Computed values

low-density a-InGaZnO4 (ρ = 4.75 g/cm³), H atom (neighbours Zn at 1.53 Å (which has 2 O); nearest O at 3.10 and 3.13 Å) at an O vacancy holding one H (charge -1; as H on metal; the missing O was bonded to 2 In and 1 Zn; nearest metals In at 1.4 Å, In at 2.4 Å, Zn at 2.6 Å, Ga at 3.1 Å and In at 3.7 Å)
functional: LAK on r²SCAN geometries
remark: such values missed their lab check, which had only other elements; a learned potential made the glass; metals trap two of the electrons, and in HSE06 such forms are almost never as stable as charge +1
²H C_Q: 0.077 MHz
EFG asymmetry parameter η: 0.03